Simulation summary

Within DFT-r2SCAN, a (103)-oriented surface of NSn₂Th [P4/nmm] is found to have a work function of 3.40 eV.